Calculated properties

Q: What does HSE06 on r²SCAN geometries give for monoclinic β-Ga2O3 (C2/m) with 2.78% of the O atoms replaced by S (1.6×10²¹ cm⁻³) (periodic array of neutral dopants, site beside 3 Ga (1 of them tetrahedral), at the undoped r2SCAN lattice, no spin-orbit coupling) (remark: not checked against measurements)?
A: The free carriers per dopant in the host bands is 0.00, the theoretical undoped host band gap is 4.149 eV and the theoretical HOMO–LUMO gap of the doped supercell over the sampled k-points is 3.595 eV.

Q: What does DFT-HSE06 give for a F interstitial next to a F interstitial in α-quartz silica (P3_221, trigonal) (charge -1, spin 1/2, about C1 symmetry, nucleus: Si with 2 F at 1.66 to 1.70 Å and 4 O at 1.68 to 1.85 Å, 1.85 Å from the atom with the most spin) (remark: this charge is never the stable one; HSE06, which gave the structure, may spread the hole too far)?
A: The Voronoi atomic spin population ρ is -0.011 electrons, the local s-channel spin population (PAW-sphere projection) is -0.002 electrons, the PAW-sphere p spin population of the atom is -0.006 electrons and the d contribution to the site's PAW-sphere spin magnetisation is -0.004 electrons.

Q: What does transition-state theory on optB88-vdW//r²SCAN+rVV10 give for the reaction O-H* + Ru(EtCp)2 → O-Ru(EtCp)* + EtCpH (Ru(EtCp)2 = bis(ethylcyclopentadienyl)ruthenium) at a full inhibitor layer of trimethoxy(propyl)silane (bound by Si(nPr)(OMe)3 + H* → SiC5H13O2* + CH4O; 2.5 per nm²) on a-HfO2 with a surface OH coverage of 6.7 per nm² (1.19 nm² cell, gas at 10 Pa) (remark: not checked against measurements; from a constrained structure, not a true saddle; one patch of a glass that a learned potential made; with estimated vibrations)?
A: The activation energy of the reaction from the adsorbed state, from the local Arrhenius slope at 250 °C is 4.38 eV, the lg(k/s⁻¹) for the reaction starting from the adsorbed state, 250 °C is -29.7 and the log10 of the reaction probability per surface collision at 250 °C is -39.8.

Task: estimate the one-shot HSE06 on r²SCAN+rVV10 orbitals and geometries result for a free-standing (010) film of 6 cation layers cut from polar orthorhombic (Pca21) Hf0.5Zr0.5O2 (polar axis c, Hf and Zr in alternate planes, with 2 × (O replaced by 2 F) on each face per 27 Å² cell) (remark: not checked against measurements).
Answer: total energy of the corresponding bulk phase relative to the bulk m-phase (P21/c) 66.1 meV per cation

Task: estimate the rev-vdW-DF2 result for a single N-for-Co substitution 0.1 Å under the mixed Co–Si termination of CoSi(100) (N relaxes off the site).
Answer: signed vertical distance of N above the clean slab's top atoms 0.46 Å, displacement Δr of N from its nominal lattice site 2.29 Å, N–Si NN distance 1.70 Å, N–Co NN distance 2.06 Å, net Bader charge of N -1.88 e and Δr_max (host atoms) 0.24 Å

Q: What does r²SCAN+rVV10//rev-vdW-DF2 give for SiClF3* → SiF3* + Cl* on the Si-terminated (10-11) surface of hexagonal MoSi2 (remark: not checked against measurements)?
A: The reaction energy at infinite separation of the adsorbed species is -0.92 eV.

Task: estimate the r²SCAN with a full core hole result for an O atom (neighbours Zn at 1.91 Å (which has 4 O), Zn at 1.96 Å (5 O), Zn at 1.99 Å (5 O), Zn at 2.07 Å (4 O)) in amorphous InGaZnO4 (defect-free, quenched sample 6, 1 eV broadening, energy scale calibrated to ZnO's measured peak) (remark: such values missed their lab check; a learned potential made the glass).
Answer: E_onset (O K-edge, σ = 0.25 Mb) 532.01 eV, spectral centroid Ec of the oxygen K-edge absorption in the range 528 to 548 eV 538.70 eV, 1st peak energy in O K-XANES (of 3 peaks) 535.1 eV, energy of the 2nd of 3 maxima in the oxygen K-edge X-ray absorption spectrum 540.2 eV and E_peak (O K-edge absorption, peak 3 of 3) 542.3 eV

Task: estimate the r²SCAN+rVV10 result for the reaction Sc* + 3 F* + SiCl4(g) → Sc vacancy + ScF2Cl(g) + SiFCl3(g) at a top Sc atom (originally bonded to 6 F) on ScF3(100) (6-fold coordinated site) (1.62 nm² cell) (remark: this method missed its lab check on which materials etch; includes a rearrangement of the surface; the vacancy's form may be peculiar to r2SCAN+rVV10).
Answer: ΔE_rxn per atom removed (overall reaction) 4.13 eV

Q: What does RPBE + dilute-defect thermodynamics give for a Zr vacancy defect in Zr4Al3 (P6/mmm, hexagonal) (the 2e Zr site) (remark: not checked against measurements)?
A: The low-temperature effective formation energy at exact stoichiometry is 2.04 eV.

Q: What does scalar-relativistic LDA give for a two-atom system of uncharged K and Co in free space (lowest electronic state found, spin-unrestricted) (remark: unlike r2SCAN's)?
A: The N↑ − N↓ at 0.5 Å separation is 0.00 and the N↑ − N↓ at 1.6 Å separation is 0.00.

Q: What does rev-vdW-DF2 give for the reaction cyclo[CCH2CH2CHCHCHCH2CH]* → cyclo[CCCH2CH2CHCHCHCH2]* + H* on Al/Ir-terminated IrAl(110) (remark: this method missed its lab check)?
A: The activation barrier relative to the adsorbed reactant is 0.03 eV.

Task: estimate the DFT-r2SCAN result for diffusion of the Fe_{Al}-Vac_{Al} complex in wurtzite aluminum nitride (path: the lowest for long-range travel within one plane, charge -3) (remark: a rival form or path lies close; the supercell may bias an open shell's anisotropy; not checked against measurements).
Answer: Em(ΔV/V0 = -1.5%, hydrostatic strain) 2.207 eV, Em(ΔV/V0 = +1.5%, hydrostatic strain) 2.323 eV, migration barrier Em (ε_biaxial = -2%, (001) plane) 1.950 eV, migration barrier Em (ε_biaxial = +2%, (001) plane) 2.584 eV, diffusion barrier for the most favourable orientation under uniaxial [100] loading, strain -1% 2.111 eV and diffusion barrier for the most favourable orientation under uniaxial [100] loading, strain +1% 2.276 eV

Task: estimate the HSE06-D3(BJ)//r²SCAN+rVV10 result for the etch step (*Ge)(*GeH)(*Si)SiH + HF(g) → (*GeH)(*Si)SiHF + *GeH (HF breaking the Si-Ge back bond) on H-terminated Si0.5Ge0.5(100)-(2×1) with one H per dimer atom (at the Si that starts bonded to H at 1.49, Si at 2.36, Ge at 2.40 and Ge at 2.45 Å, whose 2.40 Å bond breaks, 1.22 nm² cell) (remark: r2SCAN+rVV10 missed its lab check on barriers; one random arrangement of the alloy).
Answer: forward barrier from the adsorbed state 1.68 eV, energy of the transition state with respect to the infinitely separated reactants 1.48 eV and reverse barrier 1.69 eV

Task: estimate the LDA on rescaled PBEsol geometries result for the step edge parallel to [0-11] (vicinal tilt toward (100)) between (211) terraces of molybdenum (Mo) (Im-3m, cubic) (unreconstructed, one layer high) (remark: the same calculation in r2SCAN+rVV10 missed its lab check; not converged with the slab's thickness or the k-mesh; depends on the convention for the terraces' area, here their perpendicular projection).
Answer: edge energy per length divided by that of the step parallel to [-111] 1.53

Q: What does r²SCAN ΔSCF on HSE06 geometries give for an O atom (bonded to 3 Al at 1.78 to 2.01 Å and 1 Hf at 2.66 Å; 2.4 Å from the defect's centre; 1.5 Å into the amorphous Al2O3 from the interface) at an O vacancy (charge 0; 0.3 Å into the amorphous Al2O3 from the interface) in a stack of amorphous HfO2 on amorphous Al2O3 (remark: atoms' shifts narrowly missed their lab check; one small model of the interface)?
A: The O 1s core-level shift relative to the same atom in the defect-free structure is 0.09 eV.

Q: What does r²SCAN+rVV10 give for Al,Nb co-doped antipolar orthorhombic Pbca HfO2 with 6.25% Al and 6.25% Nb on the cation sites (stress-free, one quasi-random Hf28Al2Nb2O64 cell) (remark: not checked against measurements)?
A: The smallest pseudocubic lattice constant is 4.959 Å, the intermediate-length cell edge in the pseudocubic setting is 5.026 Å and the maximum pseudocubic lattice parameter is 5.189 Å.

Q: What does rev-vdW-DF2 give for a bilayer of H-WSTe (S-W-Te from the bottom) on WSe2 midway between AbA BaB and AbA CbC stacking (sites lettered from the bottom, anions in capitals, strained to a common lattice) (remark: not checked against measurements; sensitive to the choice of valence shells)?
A: The relative stacking energy (AbA BaB set to zero) is 20.68 meV per unit cell and the interlayer spacing d (between the facing atomic planes) is 3.200 Å.

Q: What does LAK on r²SCAN geometries give for an O atom (bonded to 3 In and 1 Zn; 3.38 Å from the defect) at interstitial H (charge -1; as a hydroxyl; nearest metals Zn at 2.5 Å, Ga at 2.8 Å, In at 2.8 Å, In at 3.0 Å and In at 3.0 Å) in amorphous 2:1:1 indium-gallium-zinc oxide (remark: such values missed their lab check; a learned potential made the glass; it may ionize in a larger cell; metals trap two of the electrons, and in HSE06 such forms are almost never as stable as charge +1)?
A: The C_Q (e²qQ/h) of ¹⁷O is -2.34 MHz.

Task: estimate the one-shot HSE06 on r²SCAN+rVV10 orbitals and geometries result for a free-standing (001) film of 6 cation layers cut from θ (C2/m) Al2O3 (indexed on a 11.8 × 2.9 × 5.6 Å cell, 2×1 cell, with 2 × (O replaced by NH) on each face per 34 Å² cell) (remark: not checked against measurements; sensitive to the arrangement of H; the k-mesh can miss a band edge).
Answer: ionisation potential averaged over the two faces 7.26 eV, E_vac − E_CBM averaged over both faces 1.63 eV and theoretical band-gap energy (counting any surface states) 5.6 eV

Q: What does DFT-r2SCAN give for a Ga atom (bonded to 4 O; 3.48 Å from the defect) at interstitial H (charge -1; as a hydroxyl; nearest metals Ga at 2.5 Å, Ga at 2.5 Å, Ga at 2.6 Å, Ga at 2.7 Å and Ga at 2.7 Å) in amorphous Ga2O3 (remark: such values missed their lab check; a learned potential made the glass; metals trap two of the electrons, and in HSE06 such forms are almost never as stable as charge +1; includes a lasting rearrangement of the glass)?
A: The nuclear quadrupole coupling constant C_Q of ⁷¹Ga is -23.1 MHz and the EFG tensor asymmetry is 0.29.

Task: estimate the ωB97X-D3(BJ) result for gaseous MeOCH2CH2OMe (name: 1,2-dimethoxyethane).
Answer: partial charge per CH3 group (Hirshfeld) 0.10 e, net charge on each O atom from Hirshfeld population analysis -0.18 e and partial charge per CH2 group (Hirshfeld) 0.08 e

Task: estimate the ωB97M-V/SMD//B3LYP-D4 with no outer waters result for the aqueous conversion of [In(C6H4O2)(H2O)4]⁺ (octahedral, singlet, ligand bound by 2 phenolic O) to [In(C6H5O2)(OH)(H2O)3]⁺ (octahedral, singlet, ligand bound by 1 phenolic O and 1 phenolic OH, protonated at coordinated phenolic O) (balanced by liquid water; ligand, in any protonation state: catecholate) (remark: not checked against measurements).
Answer: change in standard Gibbs free energy at 25 °C 19.6 kJ mol⁻¹

Task: estimate the HSE06 (partly with r²SCAN force constants) + T-matrix and Boltzmann transport result for V on C's site in 4H-SiC (P63mc) (4H polytype, quasi-cubic (k) C site, charge +3, V relaxed off the site, like an interstitial beside a vacancy, no free-carrier scattering, 1e20 defects/cm³) (remark: the same calculation in r2SCAN missed its lab check on dopants that give free carriers; the defect's scattering is probably a little low; from a small supercell, whose images affect the defect strongly).
Answer: mode-averaged phonon-defect scattering rate at ν = 2 THz 0.73 ns⁻¹, mode-averaged phonon-defect scattering rate at ν = 3 THz 6.6 ns⁻¹, mode-averaged phonon-defect scattering rate at ν = 4 THz 130 ns⁻¹, mode-averaged phonon-defect scattering rate at ν = 6 THz 140 ns⁻¹, mode-averaged phonon-defect scattering rate at ν = 8 THz 250 ns⁻¹ and mode-averaged phonon-defect scattering rate at ν = 12 THz 220 ns⁻¹

Task: estimate the LAK + Boltzmann transport with a constant mean free path result for NbNiSi (Pnma) (r2SCAN structure, axes b < a < c) (remark: the same calculation in r2SCAN missed its lab check).
Answer: apparent carrier concentration from the magnitude of the mean Hall coefficient at 295 K 3.40 ×10²² cm⁻³ and Hall-effect mobility at 295 K per nm of carrier mean free path 1.01 cm²/(V s)

Q: What does RPBE//PBE0-D3(BJ) give for the gas-phase reaction Al(CH2CHCH2)(N(CH3)2)2 → AlH(CH2CHCH2)(N(CH3)2) + CH3NCH2 (remark: the same calculation in ωB97M-V missed its lab check on main-group barriers)?
A: The ΔH‡(298 K), single step is 150.6 kJ mol⁻¹.

Q: What does rev-vdW-DF2 give for pseudomorphic Pt on bare ZrN(100) (remark: the same calculation in r2SCAN+rVV10 missed its lab check on wetting)?
A: The incremental formation energy per atom of layer 3 vs. unstrained bulk metal is 0.04 eV.

Task: estimate the DFT-PBEsol result for La4MgIr (F-43m, cubic) (r2SCAN structure).
Answer: ρ₀λ product (constant mean free path approximation) 42.5 ×10⁻¹⁶ Ω m²

Q: What does ωB97M-V//PBE0-D3(BJ) give for the gas-phase reaction TaCl4(NHEt) → TaCl4(NH2) + C2H4 (remark: not checked against measurements)?
A: The one-step activation enthalpy at 298 K is 273.4 kJ mol⁻¹, the one-step free-energy barrier, ΔG‡, at T = 298 K and p = 1 bar is 271 kJ mol⁻¹, the one-step free-energy barrier, ΔG‡, at T = 500 K and p = 1 bar is 268 kJ mol⁻¹ and the one-step free-energy barrier, ΔG‡, at T = 700 K and p = 1 bar is 265 kJ mol⁻¹.

Task: estimate the r²SCAN with a full core hole result for the O atom (of those within 4 Å) whose 1s level changes most at an O vacancy (charge 0) in amorphous 5:1:3 indium-gallium-zinc oxide (remark: such values missed their lab check; a learned potential made the glass; some sites may ionize in a larger cell; some sites aren't minima in HSE06).
Answer: maximum over 15 sites of the intensity-weighted mean energy of the O K-edge absorption in the 528–548 eV range, with 1 eV broadening and calibration to the measured ZnO peak 538.86 eV, 1-standard-deviation spread in the center of gravity of the O K-edge absorption spectrum over 15 sites 0.27 eV, O K-edge XANES onset energy shift with respect to the same atom in the defect-free host, 15-site average -0.33 eV, shift in the O K-edge onset energy relative to the same atom in the defect-free structure, lowest value among 15 sites -1.09 eV, O K-edge absorption onset shift relative to the same atom without the defect, maximum over 15 sites 0.17 eV and site-to-site variation in the shift of the oxygen K-edge onset (1σ, 15 sites) 0.31 eV

Task: estimate the optB88-vdW//rev-vdW-DF2 result for the reaction Zn(iPr-amd)(C2H5)* → Zn(C2H5)* + iPr-amd* on Co(0001) (iPr-amd: N,N'-diisopropylacetamidinate) (remark: the same calculation in rev-vdW-DF2 missed its lab check).
Answer: activation barrier relative to the adsorbed reactant 0.16 eV and apparent activation barrier, referenced to the gas-phase reactant -2.22 eV

Q: What does PBE0-D3(BJ) give for the gas-phase reaction Al(CH3O)I2 → AlI2 + CH3O (remark: not checked against measurements)?
A: The molar reaction enthalpy at 298 K is 423.5 kJ mol⁻¹ and the entropy change on reaction at a temperature of 298 K and a pressure of 1 bar is 161 J/(mol K).

Task: estimate the TASK on r²SCAN geometries result for Si3Ge (P-4m2) with As on 2.08% of the Ge sites (2.5×10²⁰ cm⁻³) (ordered alloy, periodic array of neutral dopants, at the undoped r2SCAN lattice, no spin-orbit coupling) (remark: not checked against measurements).
Answer: VBM energy of the doped crystal relative to the pristine VBM, after alignment at the host cores -0.017 eV, Bloch character retained by the valence band edge 99 %, fraction of the valence band edge state on arsenic 0.4 %, EC(doped) − EC(undoped) with the host cores aligned -0.067 eV, conduction-band-edge spectral weight after doping 96 % and percentage contribution of arsenic to the conduction band minimum (CBM) 2.7 %